tetragonal Mo2 Ni1 Pt1 Ti8 (I4/mmm) / PET-OMAD-S (machine-learned potential) / volume 15.2 Å³/atom